Calculated properties

TM run on Cs2Al2P2S [C2/m], (110) surface, 11.2 Å film (remark: doubtful: it includes the strain energy of another functional's geometry) finished: surface energy per unit area = 0.44 J/m^2